r2SCAN+rVV10 run on R-3 ZnPdF6(12-32) on C2/m In2Ge2O7(010) finished: interfacial work of separation = 1.21 J/m2, d_min (film–substrate) = 1.88 Å, dipole-induced potential shift at the interface = 1.13 eV